formula & space group & system & functional & remark & result \\
\hline
dimerized Ge(100)-(2×1) with one terminal Ge-Br bond per dimer atom & - & etch step (*Ge)2(*GeBr)GeBr + HBr(g) → (*Ge)(*GeBr)GeBr2 + *GeH (HBr breaking the Ge-Ge back bond), 1.28 nm² cell & RPBE//r2SCAN+rVV10 & not checked against measurements & adsorption energy before reaction (negative if bound) 0.07 eV; reaction energy (from the separated reactants to the product) 1.34 eV \\
alpha-Al2O3 & R-3c & C on O's site next to N on O's site, charge +2, spin 1/2, about C1 symmetry, nucleus: Al with 5 O at 1.86 to 2.00 Å and 1 N at 1.96 Å, 2.86 Å from the atom with the most spin & PBEsol on HSE06 geometries & the isotropic part lacks core polarization & isotropic ²⁷Al hyperfine coupling a 33.7 MHz; axial ²⁷Al hyperfine coupling b (A∥ = a + 2b) 2.44 MHz \\
Cl_Si substitutional defect at the coincidence-site-lattice interface of Si-terminated CoSi₂(111) and Ru(0001) & - & substituting on the most compressed Si site, one solute atom per 0.86 nm², matched at 7:13 surface cells, rotated by 5.2°, Ru strained by 2% and 2% & r²SCAN & not checked against measurements; an idealized interface, with no sites tried inside the Ru & segregation energy from a substitutional site in bulk CoSi2 (negative if bound) 0.20 eV \\
reaction 7 CoSi(s) + Co(acac)3(g) → 4 Co2Si(s) + 3 SiO2(s) + 39/4 C(s) + 21/4 CH4(g) & - & acac: acetylacetonate & r2SCAN+rVV10//rev-vdW-DF2 & this method missed its lab check, putting depositions too far uphill & electronic reaction energy -16.03 eV; reaction free energy with each gas at 1 bar (200 °C) -18.34 eV; reaction free energy with each gas at 1 bar (300 °C) -18.74 eV; reaction free energy with each gas at 1 bar (400 °C) -19.12 eV \\
rutile TiO2 with 1 Zn for Ti and 1 O vacancy in 8 formula units & - & lowest arrangement found, stress-free, space group Cm & r2SCAN+rVV10 & not checked against measurements & theoretical band gap 2.6 eV \\
low-density non-crystalline InGaZnO₄ (mass density 4.75 g/cm³) & - & O atom (neighbours Zn at 1.87 Å (which has 4 O), Zn at 1.99 Å (4 O), Zn at 2.06 Å (5 O), In at 2.24 Å (5 O)), defect-free, quenched sample 3 & r²SCAN & not checked against measurements; a learned potential made the glass & initial-state O 1s binding-energy shift (relative to its element's mean in the defect-free film) -0.22 eV \\
Ni(CH₂CHCH₂)₂ on the Al/Ni-terminated (110) surface of NiAl & - & - & RPBE//rev-vdW-DF2 & the same calculation in rev-vdW-DF2 missed its lab check & adsorption energy (negative if bound) 0.56 eV; formation energy (against Ni(s), CH4(g) and H2(g)) 8.32 eV \\
CHCHCHCH bound to the silicon-terminated (10-11) face of hexagonal-phase MoSi₂ & - & - & rev-vdW-DF2 & - & shortest bond from adsorbate C to surface Si 1.86 Å; shortest bond from adsorbate C to surface Mo 2.39 Å; longest C-H bond length within the adsorbate 1.11 Å; longest C-C bond length within the adsorbate 1.52 Å \\
the gas-phase dissociative ionization e⁻ + SnMe3(dmp) → SnMe2(dmp)⁺ + CH3 + 2 e⁻ & - & dmp: 3-dimethylaminopropyl & r2SCAN-D4//ωB97X-D3(BJ) & not checked against measurements & thermochemical threshold energy at 0 K 7.16 eV \\
amorphous SiO₂ with 4.1 OH/nm² & - & reaction [C4H9O3P]H* + RuO4 → [C4H9O3P]ORuO2(OH)* at a full inhibitor layer of butylphosphonic acid (bound by BuPO3H2 + OH* → PC4H10O3* + H2O; 3.4 per nm²), less one molecule per cell,, 1.45 nm² cell & HSE06-D3(BJ)//r2SCAN+rVV10 & not checked against measurements; its electronic state is in doubt; one patch of a glass that a learned potential made; the slab has a lower form & transition-state energy (relative to the separated reactants) 0.47 eV; activation barrier (from the adsorbed state) 1.16 eV \\
polar orthorhombic (Pca21) HfO₂ with Lu on 6.25% of the cation sites and Nb on 6.25% of the cation sites & - & stress-free, one quasi-random Hf28Lu2Nb2O64 cell, single domain, axis 1 the long one and 3 along the polarization as counted from fluorite & HSE & not checked against measurements & piezoelectric constant e33 -1.31 C/m²; piezoelectric constant e31 -2.08 C/m²; piezoelectric constant e32 -1.49 C/m²; piezoelectric constant e15 -0.34 C/m²; piezoelectric constant e24 0.59 C/m² \\
the gas-phase ion-pair formation e⁻ + InCl(OH2) → In(OH2)⁺ + Cl⁻ + e⁻ & - & - & r2SCAN-D4//ωB97X-D3(BJ) & not checked against measurements & thermochemical threshold energy at 0 K 6.24 eV \\
clean Si-Co-Si trilayer-terminated CoSi₂(111) & - & C atom (bonded to 3 H and C) of intact adsorbed EtOH, coverage 0.91 per nm² & RPBE ΔSCF on r2SCAN+rVV10 geometries & its lab check passed, but had no case like this; the hole is probably overscreened in this small cell & core-level C 1s binding energy (from the Fermi level, calibrated to one measured line) 285.62 eV \\
a-InGaZnO (In:Ga:Zn = 4:2:3) & - & O atom (neighbours Ga at 1.84 Å (which has 4 O), In at 2.10 Å (5 O), In at 2.13 Å (5 O)), defect-free, quenched sample 2, 1 eV broadening, energy scale calibrated to ZnO's measured peak & r2SCAN with half a core hole & not checked against measurements; a learned potential made the glass & peak cross-section of the O K-edge absorption (1st of 2 peaks) 0.70 Mb; peak cross-section of the O K-edge absorption (2nd of 2 peaks) 1.20 Mb \\
gas-phase dissociative ionization e⁻ + LaH(OMe)2 → LaH(OMe)⁺ + OCH3 + 2 e⁻ & - & - & PBE0-D3(BJ)//ωB97X-D3(BJ) & not checked against measurements & thermochemical threshold energy at 0 K 9.74 eV \\
charge-compensated Y-doped tetragonal ZrO₂ (P42/nmc) with Y on 6.25% of cation sites and vacancies on 1.56% of O sites & - & clamped to the polar phase's (111) plane at -1% biaxial strain, in its own lowest orientation, one quasi-random Zr30Y2O63 cell & r2SCAN+rVV10 & - & mean Bader charge of Y 2.26 e; mean Bader charge of Zr 2.69 e; mean Bader charge of O -1.35 e \\
BOC(CF₃)(CHC(CF₃)(O))(ads) on Rh(211) & - & - & rev-vdW-DF2 & - & longest C-F bond length within the adsorbate 1.36 Å \\
gaseous GeH2F2 & - & name: difluorogermane & binary-encounter-Bethe (BEB) theory on Hartree-Fock orbitals with an ωB97M-V threshold & not checked against measurements & total electron-impact ionization cross section at 15 eV 0.173 Å²; total electron-impact ionization cross section at 20 eV 0.902 Å²; total electron-impact ionization cross section at 30 eV 2.65 Å²; total electron-impact ionization cross section at 50 eV 4.37 Å²; total electron-impact ionization cross section at 70 eV 5.00 Å²; total electron-impact ionization cross section at 100 eV 5.19 Å² \\
the gas-phase reaction Zn(NEtMe)2 + HF → ZnF(NEtMe) + HNEtMe & - & - & PBE0-D3(BJ) & not checked against measurements & reaction enthalpy at 298 K -52.2 kJ/mol; reaction entropy at 298 K and 1 bar 38 J/(mol K) \\
Si dangling bond (Si₂O back-bonds) near the interface of SiO₂ with Si₀.₇₅Ge₀.₂₅(001) strained to the Si lattice & - & 0.8 Å into the Si0.75Ge0.25 from interface 2 & TASK & one site in one model; the same calculation in HSE06 failed its lab check on Si and SiC & transition level above valence band of Si0.75Ge0.25 (+1/0) 0.11 eV \\
gaseous OsF4 & - & name: osmium tetrafluoride & B2GP-PLYP-D3(BJ)//ωB97X-D3(BJ) & not checked against measurements & anion vertical detachment energy 4.19 eV \\
gaseous CHCl & - & name: chloromethylene & ωB97M-V//ωB97X-D3(BJ) & a ground state's spin is unsure & change in the cation's energy on relaxing from the neutral's geometry -0.65 eV; change in the anion's energy on relaxing from the neutral's geometry -0.27 eV \\
neutral H atom interacting with a neutral Lu atom in vacuum & - & lowest electronic state found, the interaction energy over the bare nuclei's repulsion & scalar-relativistic r2SCAN & not checked against measurements & screening function (0.07 Å apart) 0.536; screening function (0.1 Å apart) 0.437; screening function (0.125 Å apart) 0.375; screening function (0.15 Å apart) 0.324; screening function (0.2 Å apart) 0.243; screening function (0.25 Å apart) 0.183 \\
the gas-phase ion-pair formation e⁻ + In(allyl)3 → In(allyl)2⁺ + allyl⁻ + e⁻ & - & - & B2GP-PLYP-D3(BJ)//ωB97X-D3(BJ) & not checked against measurements & thermochemical threshold energy at 0 K 7.40 eV \\
amorphous MgSiO₃ network & - & reaction Mg-O + H2O → Mg-OH + H-O of one molecule with one Mg-O bond, at one 1.91 Å bond picked for a low transition state, with the attacked Mg bonded to 5 O, and the leaving O to 1 Si and 2 Mg at angles of 88° and 170° to the bond, at the transition state & r2SCAN+rVV10 & a learned potential made the glass; other bonds change too; the attacked bond doesn't fully break & Bader charge of the attacked Mg 1.72 e; Bader charge of the leaving O -1.53 e; Bader charge of the molecule's O -1.43 e; Bader charge of the transferred H 0.66 e \\
electron-impact dissociative attachment of CFBr₂I gas forming CFBr₂ and I⁻ & - & - & B2GP-PLYP-D3(BJ)//ωB97X-D3(BJ) & not checked against measurements & thermochemical threshold energy at 0 K -1.07 eV \\
amorphous In-Ga-Zn oxide (In:Ga:Zn = 3:1:2) & - & O atom (bonded to 2 In, 1 Ga and 1 Zn at 1.84 to 2.29 Å), defect-free, quenched sample 1 & HSE06 on r2SCAN geometries & such values missed their lab check; a learned potential made the glass & quadrupole coupling C_Q of ¹⁷O -2.98 MHz \\
surface reaction Ta(CH₃)₃Cl(a) → Ta(CH₃)₃(a) + Cl(a) on the N termination of ε-TaN(10-11) & - & - & harmonic transition-state theory on r2SCAN+rVV10//rev-vdW-DF2 & the same calculation in rev-vdW-DF2 missed its lab check on barriers & log10 of the forward rate constant in s⁻¹ (200 °C) 10.9; log10 of the forward rate constant in s⁻¹ (300 °C) 11.2; log10 of the forward rate constant in s⁻¹ (400 °C) 11.4; log10 of the backward rate constant in s⁻¹ (300 °C, per site at unit coverages) 6.0 \\
gas-phase dissociative electron attachment e⁻ + MoCpCl(CO) → MoCp(CO)⁻ + Cl & - & - & B2GP-PLYP-D3(BJ)//ωB97X-D3(BJ) & not checked against measurements; a ground state's spin is unsure & thermochemical threshold energy at 0 K 3.78 eV \\
initially bare Cu(100), after adsorbing 3.9 O per nm² & - & removal of one surface atom as CuO(g), 1.01 nm² cell & RPBE//r2SCAN+rVV10 & not checked against measurements; an upper bound & removal energy (at the easiest site found, with any ligands taken from the surface) 4.74 eV \\
bare Ru(0001) & - & reaction MoO2Cl2 → MoO2Cl* + Cl* at a full inhibitor layer of acetylacetone (enol) (bound by Hacac → C5H7O2* + ½ H2; 2.5 per nm²), less one molecule per cell,, 1.57 nm² cell & optB88-vdW//r2SCAN+rVV10 & not checked against measurements & reaction energy (from the separated reactants to the adsorbed products) -3.04 eV \\
a-GaZnO (Ga:Zn = 1:2) & - & O atom (neighbours Ga at 1.89 Å (which has 4 O), Ga at 1.90 Å (5 O), Zn at 2.01 Å (4 O), Zn at 2.45 Å (5 O)), defect-free, quenched sample 1 & r²SCAN & not checked against measurements; a learned potential made the glass & initial-state O 1s binding-energy shift (relative to its element's mean in the defect-free film) 0.01 eV \\